Simulation summary

Formula, Case, Theory, Remark, Transition level above valence band of amorphous In2O3 (+4/+3) [eV]
"V_O with 2 N substituting for 2 adjacent O, near the amorphous HfO2/amorphous In2O3 interface", "in the amorphous HfO2, 0.0 Å away from interface 1", DFT-r2SCAN, one site in one model; the defect moves or rebonds away from this site; includes a wider rearrangement of the stack; an unsure charge correction; the same calculation in HSE06 missed its lab check, 0.77